Calculated properties

Within DFT (r2SCAN), TiAlAg2 in Cmcm is found to have a density ρ of 7.272 g/cm3, an average nearest-neighbor distance of 2.797 Å, a length of lattice vector a of 5.702 Å, a length of lattice vector b of 10.25 Å, a lattice parameter c of 4.541 Å and an average bond length from Ag to its 12 closest atoms of 2.865 Å.

Within DFT (r2SCAN), Mg3RbKGeP4 in P2 is found to have a density ρ of 2.592 g/cm3, an average nearest-neighbor distance of 2.680 Å, a length of lattice vector a of 5.969 Å, a length of lattice vector b of 5.978 Å, a lattice parameter c of 7.620 Å and an interaxial angle β in the conventional cell of 111.8 deg.